Computed values

## m-ZrO2(-111) hydroxylated with 4.5 bridging OH nm⁻², reaction O-H* + Ru(EtCp)2 → O-Ru(EtCp)* + EtCpH (Ru(EtCp)2 = bis(ethylcyclopentadienyl)ruthenium) at a full inhibitor layer of acetic acid (bound by AcOH + OH* → C2H3O2* + H2O; 4.5 per nm²), less one molecule per cell,, in-plane cell area 1.33 nm², pressure of the gas 10 Pa
transition-state theory on ωB97M-V//r2SCAN+rVV10 results
remark: not checked against measurements; with estimated vibrations
Arrhenius activation energy referenced to the adsorbed state at 250 °C: 3.40 eV
common logarithm of the forward reaction rate coefficient (per second, from the adsorbed state) at 250 °C: -20.2
log10(k_rev/s⁻¹) at 250 °C: 3.8
lg of the reactive collision probability at the surface at 250 °C: -26.8

## clean ruthenium (0001) surface, reaction HfCp(OMe)3 → Hf(C5H5)(OMe)2* + OMe* (HfCp(OMe)3 = (cyclopentadienyl)trimethoxohafnium), lateral cell area: 1.01 nm²
rev-vdW-DF2//r2SCAN+rVV10 results
remark: not checked against measurements
reaction energy to the adsorbed products relative to the separated reactants (annealed surface): -2.25 eV

## amorphous InGaZnO4, In atom (with a share of the trapped electrons; neighbours O at 2.11, 2.13, 2.27 and 2.56 Å; nearest metal In at 2.94 Å; 3.6 Å from the defect) at interstitial H (charge -1; as a hydroxyl; nearest metals Zn at 2.2 Å, Ga at 2.2 Å, Ga at 2.6 Å, Zn at 2.8 Å and In at 3.1 Å)
r2SCAN results
remark: a learned potential made the glass; metals trap two of the electrons, and in HSE06 such forms are almost never as stable as charge +1; includes a lasting rearrangement of the glass
number of s electrons gained within the atom's sphere on introducing the defect: 0.13

## CuAu-ordered GaAlAs2 (#115), ruthenium in an interstitial position (Ru_i), alloy with ordered site occupancies, growth conditions best suited to forming the defect, μ_Ru − μ_Ru(elemental) = -0.6 eV
r2SCAN with HSE06 band edges results
remark: a lower state may be missing; not checked against measurements
formation energy E_f of the defect with charge +2 for a Fermi level at the top of the valence band: 1.89 eV
formation energy E_f of the defect with charge +1 for a Fermi level at the top of the valence band: 2.34 eV
formation energy E_f of the defect with charge 0 for a Fermi level at the top of the valence band: 3.12 eV
formation energy E_f of the defect with charge -1 for a Fermi level at the top of the valence band: 5.19 eV
formation energy E_f of the defect with charge -2 for a Fermi level at the top of the valence band: 6.81 eV
E_form (EF at midgap): 3.12 eV

## single Ca atom on unsupported 1H-phase MoS2 monolayer with one Mo atom removed, at the lowest-energy site
r2SCAN+rVV10 results
vertical distance from the sheet midplane: 0.00 angstrom
net Bader charge of Ca: 1.35 e
site-projected moment of Ca (Hirshfeld scheme): 0.09 μB
net magnetic moment (spin): 2 μB
r_min(Ca–S): 2.64 angstrom
r_min(Ca–Mo): 3.29 angstrom

## CoF(g) + e⁻ → Co⁻(g) + F(g)
CCSD(T)//ωB97X-D3(BJ) results
remark: not checked against measurements; a ground state's spin is unsure
reaction threshold energy from thermochemistry at 0 K: 3.76 eV

## α-cristobalite SiO2(101) with 4.9 single silanols per nm², band of the torsion of OH bonded to Si (mixed with the bend of OH bonded to Hf; 2 modes per cell) at the reacting site after the step Hf-O-H* + SiCl4 → Hf-O-SiCl3* + HCl (earlier: HfCl4 binds at O-H and loses Cl as HCl, then H2O replaces the grafted group's Cl with OH, releasing HCl (three times)), 1.6 nm² cell
PBEsol results
remark: such values missed their lab check in r2SCAN+rVV10; the product may have lower forms
harmonic band position averaged over modes with intensities as weights: 851 cm-1

## Mo(CO)4(NH3) → Mo(CO)4 + NH3 (gas phase)
ωB97M-V//ωB97X-D3(BJ) results
remark: not checked against measurements
bond dissociation energy at 0 K: 1.22 eV